First-principles data

With optB88-vdW, we obtain for orthorhombic YHSe2 in Pmn2_1, no. 31 a formation energy per atom of -1.21 eV/atom.
Calculations on ZnLi2SiS4 in Pmn21 with DFT (PBEsol) (remark: without LO-TO splitting) yield a highest Γ-point phonon frequency of 536 1/cm.